Calculated properties

compound; symmetry; case; method; remark; maximum spin magnetic moment on a single atom [Bohr magnetons]
rutile MnF2; P42/mnm; (001) surface, 5.0 Å film; WC; not the ground state; 4.478
magnesium metagermanate; Cm; Ga_{Ge} (6-fold site), 25% Ga doping; PBE+D3(BJ); doubtful; 0.266
Y2CeH9; P-3m1; neutral Va_{H} (next to 1 Ce, 10 H and 3 Y), 36-atom supercell; DFT (PBE); -; 0.806
orthorhombic perovskite calcium ruthenium trioxide(100) slab; -; 11.1 Å thick; HSE06+D3(BJ); -; 1.100
In2GaB3N3P3; P31m; neutral P_{i}, 36-atom supercell; r2SCAN meta-GGA; -; 0.201
TiClF(11-20) slab; P63/mmc; 6.1 Å thick; r2SCAN meta-GGA; -; 0.927
pyrochroite H2MnO2; P-3m1; free-standing 2D crystal, number of layers: 2; HSE06 hybrid DFT; not the ground state; 4.609
beta-silicon nitride; -; neutral Va_{N} (site 1 of 2), 28-atom supercell; PW91; -; 0.101